Calculated properties

Hf8Al3Pb (P422)
functional: LDA
remark: doubtful: it includes the strain energy of another functional's geometry
enthalpy of mixing ΔH<sub>mix</sub> from the I4/mcm end members Hf<sub>2</sub>Pb and Hf<sub>2</sub>Al: -23.48 meV/atom

AlHf<sub>4</sub>Pb (#97)
functional: LDA
remark: doubtful
enthalpy of mixing ΔH<sub>mix</sub> from the I4/mcm end members Hf<sub>2</sub>Pb and Hf<sub>2</sub>Al: -10.35 meV/atom